DFT results

Compound; Space group; Case; Method; CBM depth below vacuum [eV]
(100) BiSO surface; I4/mmm; 3.9 Å thick film; HSE06; 3.17